Calculated properties

Within r2SCAN+rVV10, the etch step (*Si)2(*SiF)GeF + HF(g) → (*Si)2GeF2 + *SiHF (HF breaking the Ge-Si dimer bond) on Si<sub>0.5</sub>Ge<sub>0.5</sub>(100)-(2×1) with its dimer atoms each bearing one F (at a site where one Ge atom starts bonded to F at 1.74, Si at 2.40, Si at 2.41, Si at 2.46 Å, 1.22 nm² cell) (remark: this method missed its lab check on barriers; one random arrangement of the alloy) is found to have an activation barrier (from the adsorbed state) of 1.58 eV, a transition-state energy (relative to the separated reactants) of 1.11 eV and a reverse barrier of 1.98 eV.
Within scalar-relativistic CCSD(T), an isolated pair of neutral O and In atoms (lowest electronic state found, relative to the separate atoms) (remark: not checked against measurements) is found to have an interaction energy (1.1 Å apart) of 36.54 eV, an interaction energy (1.2 Å apart) of 20.83 eV, an interaction energy (1.3 Å apart) of 10.73 eV, an interaction energy (1.4 Å apart) of 4.411 eV, an interaction energy (1.5 Å apart) of 0.599 eV and an interaction energy (1.6 Å apart) of -1.591 eV.
Within r2SCAN meta-GGA, an O atom (bonded to 3 In and 1 Ga; 2.75 Å from the defect) at an O vacancy (charge 0; the missing O was bonded to 2 In and 2 Zn; nearest metals Zn at 1.7 Å, In at 1.9 Å, In at 2.1 Å, Zn at 2.6 Å and Zn at 3.2 Å) in amorphous InGaZnO4 (cooled at 270 K/ps) (remark: not checked against measurements; a learned potential made the glass; with the core hole its sign may differ) is found to have an initial-state O 1s binding-energy shift (relative to its element's mean in the defect-free film) of 0.93 eV and an initial-state O 1s binding-energy shift (relative to the same atom without the defect) of 0.10 eV.
the gas-phase dissociation TaO(OMe) → Ta(OMe) + O was studied in r2SCAN-D4//ωB97X-D3(BJ) (remark: not checked against measurements), where its bond dissociation energy at 0 K equals 8.50 eV.
Within r2SCAN meta-GGA, wurtzite GaN with Sr on 12.5% of the cation sites and Hf on 12.5% of the cation sites (stress-free, one quasi-random Ga36Sr6Hf6N48 cell, single domain) (remark: the same calculation in r2SCAN+rVV10 missed its lab check) is found to have a piezoelectric constant d33 of 5.4 pm/V, a piezoelectric constant d31 of -2.6 pm/V, a piezoelectric constant d15 of -4.1 pm/V and a piezoelectric constant d33,f of a clamped film (along c) of 3.42 pm/V.
Within r2SCAN+rVV10, the reaction Ge-O + HF → Ge-F + H-O of one molecule with one Ge-O bond in GeO<sub>2</sub> with an amorphous structure (at one 1.76 Å bond picked as typical, with the attacked Ge bonded to O at 1.75, O at 1.76, O at 1.77 and O at 1.77 Å, and the leaving O to 2 Ge at an angle of 126° to the bond, with the molecule beside it, before it reacts) (remark: a learned potential made the glass) is found to have a Bader charge of the attacked Ge of 2.49 e, a Bader charge of the leaving O of -1.24 e, a Bader charge of the molecule's F of -0.81 e and a Bader charge of the transferred H of 0.76 e.
Within r2SCAN+rVV10, the reaction P=O + HF → P(F)-OH of one molecule with one P=O bond in borophosphosilicate glass with three B and two P to 14 Si (modelled as Si28B6P4O75) (at one 1.45 Å bond picked as typical, with the attacked P bonded to O at 1.45, O at 1.57, O at 1.57 and O at 1.58 Å, and the double bond's O to P at 1.45 Å, the 1st of 2 such, at the transition state) (remark: the glass is a bond-switching model) is found to have an imaginary wavenumber with the rest of the glass held still of 373 cm-1, a distance from the attacked P to the double bond's O of 1.54 Å, a distance from the attacked P to the molecule's F of 2.18 Å, a distance from the molecule's F to the transferred H of 1.43 Å and a distance from the double bond's O to the transferred H of 1.05 Å.
the gas-phase dissociative electron attachment e⁻ + SbCl → Sb⁻ + Cl was studied in ωB97M-V//ωB97X-D3(BJ) (remark: not checked against measurements), where its thermochemical threshold energy at 0 K equals 2.09 eV.
Within DFT (PBEsol), antipolar Pbca-HfO<sub>2</sub> with 6.25% of the host cations replaced by barium and 3.12% of the oxygen sites left vacant to compensate (stress-free, one quasi-random Hf30Ba2O62 cell) (remark: not checked against measurements) is found to have a shortest edge of the pseudocubic cell of 4.990 Å, a middle edge of the pseudocubic cell of 5.108 Å and a longest edge of the pseudocubic cell of 5.263 Å.
Within rev-vdW-DF2, RuO<sub>4</sub>(ads) on O-precovered Ru(10-15) with an O areal density of 8.9 × 10^14 cm⁻² (1.35 nm² cell) (remark: this method missed its lab check on clean surfaces; the layer rearranges into a higher form than its reference, and a lower one may exist; the search may have missed a lower arrangement of the layer) is found to have an adsorption energy (negative if bound) of -3.74 eV.
Within RPBE, O interstitial migration in nickel (Ni) [Fm-3m] (ferromagnetic, at the highest saddle for diffusion in three dimensions, O next to 4 Ni) is found to have a vibrational energy ħω of O in the fixed host (lower of two modes across the path) of 69 meV and a vibrational energy ħω of O in the fixed host (higher of two modes across the path) of 70 meV.
Within r2SCAN-D4//ωB97X-D3(BJ), the reactant complex of the gas-phase ligand exchange Sc(MeCp)3 + AlH3 → ScH(MeCp)2 + AlH2(MeCp) (singlet) (remark: not checked against measurements) is found to have an enthalpy at 298 K relative to the separated reactants of -84.1 kJ/mol.
Within HSE06 on r2SCAN+rVV10 geometries, a free-standing HfO<sub>2</sub> slab (parent phase: tetragonal P42/nmc, orientation: (001), cation layers: 6) (indexed on a 3.6 × 3.6 × 5.2 Å cell, 1×2 cell, bare) (remark: this method missed its lab check; it may have no barrier to the lower form; only metastable; the k-mesh can miss a band edge) is found to have an ionisation energy (from the bulk band edge, mean of both faces) of 9.05 eV.
An O atom (in C7H9O2Si; bonded to C and Si) of the adsorbed product of the step O-SiPh(OMe)2* + H2O → O-SiPh(OH)(OMe)* + MeOH (earlier: SiPh(OMe)3 binds at O-H and loses OMe as MeOH) on amorphous SiO2 with 4.1 OH per nm² (coverage 0.69 per nm²) was studied in r2SCAN on r2SCAN+rVV10 geometries (remark: one small patch, and a learned potential made the glass; the surface is metastable, as it has a lower form; the product may have lower forms), where its Bader charge of O (ground state) equals -1.40 e, its Bader charge of O (with the core hole, counting its charge) equals -0.78 e and its adsorbate's gain of Bader electrons with the core hole (which overstates the charge transfer) equals 0.08.
Within r2SCAN on r2SCAN+rVV10 geometries, a C atom (in C3H5O; bonded to 3 H and C) of reacted EtCOOH (split into C3H5O (on Ir and O) and OH (on Ir)) on (2×2) phase of fcc-site O on Ir(111) at 1/4 ML coverage (coverage 0.98 per nm²) (remark: other products may be lower; the hole is probably overscreened in this small cell) is found to have a Bader charge of C (with the core hole, counting its charge) of -1.12 e and an adsorbate's gain of Bader electrons with the core hole (which overstates the charge transfer) of 0.43.
Within detailed balance with unit sticking on r2SCAN+rVV10//rev-vdW-DF2, MoF<sub>6</sub> adspecies on the Si termination of Mo<sub>5</sub>Si<sub>3</sub>(110) (remark: the same calculation in rev-vdW-DF2 missed its lab check on binding energies) is found to have a log10 of the desorption rate constant in s⁻¹ (200 °C) of -8.1, a log10 of the desorption rate constant in s⁻¹ (300 °C) of -4.1 and a log10 of the desorption rate constant in s⁻¹ (400 °C) of -1.3.
Within r2SCAN + T-matrix and Boltzmann transport, Si on P's site in zinc-blende GaP [F-43m] (charge -1, no free-carrier scattering, 1e20 defects/cm³) (remark: this method missed its lab check on dopants that give free carriers; the defect's scattering is probably a little low) is found to have a mean phonon-defect scattering rate from the force-constant change alone (0.5 THz) of 0.00077 ns⁻¹, a mean phonon-defect scattering rate from the force-constant change alone (1 THz) of 0.014 ns⁻¹, a mean phonon-defect scattering rate from the force-constant change alone (1.5 THz) of 0.096 ns⁻¹, a mean phonon-defect scattering rate from the force-constant change alone (2 THz) of 0.59 ns⁻¹ and a mean phonon-defect scattering rate from the force-constant change alone (3 THz) of 16 ns⁻¹.
V on Ni(100) in pseudomorphic registry was studied in r2SCAN+rVV10 (remark: this method missed its lab check on wetting; the program warned about an electronic state), where its energy per atom to add monolayer 3 from the unstrained bulk metal equals 0.15 eV and its energy per atom to bury the first monolayer under the substrate's top layer equals -0.52 eV.
the aqueous [VF<sub>5</sub>(OH)]⁻ ion (octahedral, singlet) was studied in B3LYP-D4/C-PCM with no outer waters, where its highest harmonic wavenumber equals 3732 cm-1.
Within CCSD(T)//ωB97X-D3(BJ), gaseous CoCl(CO) (name: carbonylchlorocobalt) (remark: not checked against measurements) is found to have a vertical ionization energy of 9.31 eV, an adiabatic ionization energy of 8.89 eV, a vertical electron affinity of 1.66 eV, an adiabatic electron affinity of 1.99 eV and an anion vertical detachment energy of 2.12 eV.
Within HSE06 hybrid DFT, a Rh<sub>i</sub> center in wurtzite gallium nitride [P6<sub>3</sub>mc] (net spin 1 μB at charge 0 and 0 μB at charge -1, in a metastable form at charge 0) (remark: such values missed their lab check) is found to have an emission width at 0 K (hole capture at charge -1) of 0.42 eV.
The etch reaction ZrF4(s) + 2 iPrOH(g) → ZrF2(OiPr)2(g) + 2 HF(g) of ZrF<sub>4</sub> bulk phase [C2/c] was studied in HSE06-D3(BJ)//r2SCAN+rVV10 (remark: only r2SCAN+rVV10 has a lab check's verdict), where its overall reaction energy per atom removed equals 2.93 eV.
the elementary step *CH<sub>3</sub>CH<sub>2</sub>CH<sub>2</sub>CH<sub>3</sub> → *CH<sub>3</sub>CH<sub>2</sub>CH<sub>2</sub>CH<sub>2</sub> + *H on tetragonal-phase MoSi<sub>2</sub>(110) with mixed Mo/Si termination was studied in r2SCAN+rVV10//rev-vdW-DF2 (remark: not checked against measurements), where its reaction energy (each species adsorbed separately) equals 0.38 eV.
H<sub>2</sub>S adsorbate on the (110) face of fluorinated rutile TiO<sub>2</sub>, 5.2 terminal F/nm² and 5.2 bridging F/nm² (coverage 0.87 per nm², intact) was studied in r2SCAN+rVV10 (remark: the gap nearly closes, so it's sensitive to the cell and method; the surface is metastable, as it has a lower form), where its shortest nonbonded distance from adsorbate H to surface F equals 2.28 Å and its largest change in S-H bond length on adsorption equals 0.002 Å.